Simulation summary

polar orthorhombic (Pca21) HfO2 with Si on 6.25% of the cation sites, (001) film at -2% biaxial strain, one quasi-random Hf30Si2O64 cell by r2SCAN+rVV10 (remark: not checked against measurements) -> cell parameter a 5.165 Å, cell length b 4.888 Å, c-axis length 5.084 Å
amorphous oxide of In and Ga in the atomic ratio 1:2, O atom (bonded to 2 Ga; 1.88 Å from the defect) at interstitial H (charge +1; as a hydroxyl; nearest metals Ga at 2.4 Å, In at 2.5 Å, Ga at 2.6 Å, In at 2.7 Å and Ga at 2.8 Å) by LAK on r2SCAN geometries (remark: such values missed their lab check; a learned potential made the glass) -> electric quadrupole coupling constant C_Q of the O-17 nucleus -4.40 MHz